Computed values

According to LDA, w-Al0.67Sc0.33N:B with B at 8.33% of cation sites ((0001) film at 0% biaxial strain, one quasi-random Al28Sc16B4N48 cell, single domain) (remark: not checked against measurements) has a piezoelectric stress constant e33 of 2.58 C/m2, a piezoelectric stress constant e31 of -0.91 C/m2, a piezoelectric stress constant e15 of -0.26 C/m2 and an e31,f of -2.82 C/m2.
According to PBEsol, diffusion of the B_Al-V_Al complex in wurtzite AlN (path: the lowest for long-range travel within one plane, charge -3) (remark: a rival form or path lies close; not checked against measurements) has a lowest eigenvalue of the saddle-point elastic dipole tensor relative to the orientation-averaged ground state (positive for lattice expansion) of -9.0 eV, a ΔP_2 (ΔP_1 ≤ ΔP_2 ≤ ΔP_3), principal values of the saddle-point elastic dipole minus the orientation-averaged ground-state dipole, positive = expansive of 2.4 eV and a largest principal value of the saddle-point elastic dipole tensor relative to the orientationally averaged ground-state dipole tensor (positive for lattice expansion) of 7.5 eV.
At the B2GP-PLYP-D3(BJ)//ωB97X-D3(BJ) level, the gas-phase ion-pair formation e⁻ + TeMe(CF3) → TeMe⁺ + CF3⁻ + e⁻ (remark: not checked against measurements) shows a reaction threshold energy from thermochemistry at 0 K of 8.81 eV.
At the PBE0-D3(BJ) level, the gas-phase reaction TeH(OH) → Te + H2O (remark: not checked against measurements; the products need a change of spin) shows a single-step enthalpy barrier at 298 K of 165.1 kJ/mol and a ΔS^‡ for one step at 298 K, 1 bar of -4 J/(mol K).
At the ωB97M-V/SMD//B3LYP-D4 level, the first transition state in the aqueous oxidation of the Si-H bond of Si(SiH3)(NH2)(OH)-H (a cluster model of silicon with nitrogen) by peracetic acid (3 further explicit waters, etchant at 1 mol/L, multistep oxidation; at this point: Si-O forms) shows a Wiberg index of the scissile Si–H bond to the leaving group of 0.83, an IAO atomic charge at the Si centre of 1.14 e, an IAO-derived partial atomic charge on the H being displaced of -0.23 e and a Si-O WBO (bond being formed) of 0.23.
According to r2SCAN+rVV10//rev-vdW-DF2, the reaction Mo(CH2CHCH2)Cp(CO)2* + O* → Mo(CH2CHCH)Cp(CO)2* + OH* on Mo(110) (remark: the same calculation in rev-vdW-DF2 missed its lab check) has an activation barrier with respect to the separately adsorbed reactants of 1.84 eV.
According to r2SCAN+rVV10, the etch step (*NH)2(*O)SiF + HF(g) → (*NH)(*O)SiF2···*NH2 (HF adding across the Si-N back bond; NH in place of two of the site's O neighbours) on α-cristobalite SiO2(101) with 4.9 single silanols per nm² (1.63 nm² cell) has a Si-F distance of the newly formed bond in the product of 1.67 Å and a N-H distance of the newly formed bond in the product of 1.02 Å.
According to r2SCAN+rVV10, Si(110) with top-site H termination (one H per top Si atom) and 9.6 F per nm² substituted for H (1.25 nm² cell) has a mean Bader charge before modification of surface Si bonded to 1 F of the added atoms of 0.67 e, an average Bader charge on surface Si atoms with 1 added F, after surface modification of 0.89 e, an average initial length of the Si–Si back bonds left unbroken by the modification, for surface Si atoms that bond to 1 added F of 2.346 Å and an avg. Si-Si back bond length, modified surface, intact bonds, surface Si with 1 added F of 2.350 Å.
According to r2SCAN+rVV10, the reaction O-H* + HfCl4 → O-HfCl3* + HCl (first ligand exchange) on hydroxylated hexagonal La2O3(0001), with 10.0 OH per nm² (1.20 nm² cell) (remark: other bonds change too) has a ZPE shift of the initial-state adsorption energy (before reaction) of 0.06 eV and a ZPE contribution to the overall reaction energy, with reactants and products both at infinite separation of -0.08 eV.
At the B2GP-PLYP-D3(BJ)//ωB97X-D3(BJ) level, the gas-phase dissociative ionization e⁻ + SnCl2I2 → SnClI2⁺ + Cl + 2 e⁻ (remark: not checked against measurements) shows a reaction threshold energy from thermochemistry at 0 K of 11.29 eV.
At the HSE06 level, a +2 charged peroxide defect (self-trapped holes) in amorphous indium gallium zinc oxide (In:Ga:Zn = 3:2:1) (on atoms within a few Å of an O site at the top of the valence band, originally bonded to Ga at 2.01 Å, In at 2.12 Å, In at 2.12 Å, Zn at 2.15 Å, Fermi level at the conduction band minimum, against the perfect film) (remark: a learned potential made the glass; not checked against measurements, and a related check on crystals missed; one site in one model) shows a formation energy in charge state +2 of 3.43 eV.
According to r2SCAN+rVV10, the antipolar Pbca phase of Hf0.5Zr0.5O2 with Ga substituted on 6.25% of the cation sites and 1.56% of the O sites vacant for charge compensation (clamped to the polar phase's (111) plane at +1% biaxial strain, in its own lowest orientation, one quasi-random Hf15Zr15Ga2O63 cell) (remark: not checked against measurements) has a total energy relative to the ferroelectric orthorhombic (Pca2_1) film of -1.6 meV per formula unit.
According to LAK + Landauer transport, F at a (11-21)[1-100] STGB in hcp Ru (substituting for Ru, 2.39 solute atoms per nm²) (remark: the same calculation in r2SCAN missed its lab check on pure metals' clean boundaries; the solute changed the boundary's structure) has a ΔRA relative to the clean boundary of 0.205 fΩ m², an ASR (area-specific resistance) of 0.603 fΩ m², a mean electron reflectance of 48.7 % and a Landauer conductance per unit area of 0.8063 ×10¹⁵ S/m².
At the PBEsol level, C in place of O in the a-HfO2 stack between W(110) electrodes, with an added 6.2 O/nm² (1.0 Å from the electrode's outer plane at interface 1, at a site bonded to 1 Hf + 2 W, 8.8×10¹³ per cm²) (remark: one site in one model) shows a number of electrons the electrode gains from the defect, from Bader analysis of -0.40 and a QTAIM atomic charge of C of -1.50 e.
At the HSE06 ΔSCF on r2SCAN+rVV10 geometries level, an F atom (bonded to Zr of the surface) of reacted XeF2 (split into Xe (on Zr) and 2 × F (on Zr)) on bare monoclinic-phase ZrO2 (-111) substrate (coverage 0.75 per nm²) (remark: not checked against measurements; other products may be lower) shows a F 1s binding energy shift relative to F bonded to Xe in gas-phase XeF2 of -2.62 eV.
At the r2SCAN+rVV10 level, one CO molecule in organosilicate glass (SiCOH) with two methyl groups to three Si (modelled as Si27C18O45H54) (at one cell's lowest site, centred 2.77 Å from the nearest atom of the undisturbed glass, closest contact C to H 2.60 Å) (remark: not checked against measurements; the glass is a bond-switching model) shows an incorporation energy relative to the isolated gas species (negative if bound) of -0.27 eV and a solution-energy zero-point correction ΔE_ZPE of 0.03 eV.
At the HSE06 on r2SCAN geometries level, an In atom (bonded to 5 O; to 6 O without the defect; 2.29 Å from the defect) at an O vacancy (charge +2; the missing O was bonded to 2 In and 2 Zn; nearest metals Zn at 2.2 Å, In at 2.3 Å, In at 2.4 Å, Zn at 2.5 Å and Zn at 3.4 Å) in a-InGaZnO4 (remark: such values missed their lab check, which had only other elements; a learned potential made the glass) shows a QCC C_Q for In-115 of -226 MHz.
According to r2SCAN+rVV10, w-AlN:In with In at 33.3% of cation sites ((0001) film at +1% biaxial strain, one quasi-random Al32In16N48 cell) has a mean in-plane Born effective charge of Al (plane normal to c) of 2.59 e, a Z*_33(Al), mean, with axis 3 along c of 2.71 e, a mean in-plane Born effective charge of In (plane normal to c) of 2.71 e, a Z*_33(In), mean, with axis 3 along c of 2.92 e, a mean in-plane Born effective charge of N (plane normal to c) of -2.63 e and a Z*_33(N), mean, with axis 3 along c of -2.78 e.
At the HSE06 on r2SCAN geometries level, an O atom (bonded to 4 Zn; 3.35 Å from the defect) at an O vacancy holding two H (charge 0; as two H on metals; the missing O was bonded to 1 Ga and 2 Zn; nearest metals Zn at 1.8 Å, Zn at 1.9 Å, Ga at 2.4 Å, Zn at 3.3 Å and Ga at 3.3 Å) in amorphous 1:1:4 indium-gallium-zinc oxide (remark: such values missed their lab check; a learned potential made the glass) shows an oxygen-17 quadrupolar coupling C_Q of -1.86 MHz.
At the r²SCAN level, Na/Ga co-doped zinc-blende ZnO (25% Na and 25% Ga, as fractions of cation sites) (stress-free, one quasi-random Zn24Na12Ga12O48 cell) (remark: not checked against measurements) shows an energy relative to the wurtzite phase of 31.8 meV per formula unit.
At the transition-state theory on PBEsol with r2SCAN+rVV10's prefactor level, a single Cu adatom on Ta(110) with Pd in a quarter of its top layer (remark: not checked against measurements; the added element's arrangement is assumed) shows an adatom hop rate per path along the easy diffusion direction at 25 °C of 140000 s⁻¹, an adatom hop rate per path along the easy diffusion direction at 100 °C of 3.8e+06 s⁻¹, an adatom hop rate per path along the easy diffusion direction at 250 °C of 1.7e+08 s⁻¹ and an adatom hop rate per path along the easy diffusion direction at 400 °C of 1.4e+09 s⁻¹.
According to LAK + Landauer transport, the Cu/TiN/Cu sandwich with fcc (111) metal and a 7-plane, N-terminated B1 TiN(111) interlayer (listed from the bottom up, matched at 13:9:13 surface cells, strained by up to 1%, each crystal's close-packed rows turned from the last one's by 14° then 14°, the two leads twinned) (remark: the same calculation in r2SCAN missed its lab check on sharp joins of pure metals; an idealized interface) has an ASR (area-specific resistance) of 2.89 fΩ m², a mean electron reflectance of 76.3 % and a Landauer conductance per unit area of 0.2637 ×10¹⁵ S/m².
According to rev-vdW-DF2, the reaction Al(C2H5)I2* → Al(C2H5)I* + I* on Al-terminated θ-CuAl2(001) has a d(Al–I) at the transition state for the bond being cleaved of 3.51 Å, a transition-state imaginary-mode wavenumber with immobile slab atoms, sign dropped of 53 cm^-1, a total net Bader charge of the adsorbed species in the TS geometry of -1.14 e and a ZPE correction to the forward barrier of -0.02 eV.
At the r2SCAN+rVV10 level, the clean Pt(111) surface after uptake of 15.0 O atoms/nm² (0.80 nm² cell) (remark: a rebuilt layer, which a real surface needn't reach; r2SCAN+rVV10's magnetism here may be an artefact) shows a mean Bader charge before modification of surface Pt bonded to 1 O of the added atoms of -0.02 e, an average Bader charge on surface Pt atoms with 1 added O, after surface modification of 0.31 e, an average initial length of the Pt–Pt back bonds left unbroken by the modification, for surface Pt atoms that bond to 1 added O of 2.778 Å and an avg. Pt-Pt back bond length, modified surface, intact bonds, surface Pt with 1 added O of 2.834 Å.